When Ga3AlTeSe3 (P3m1) (+0.5% biaxial strain in the (0001) plane) is calculated with CHGNet 0.3.0+D3(BJ) (machine-learned potential), the cell volume per atom is 25 Å³/atom.

We ran LDA on Ga<sub>6</sub>InAs<sub>6</sub>Sb (No. 160) (at 2 GPa) and found that its cell volume per atom is 23 Å³/atom.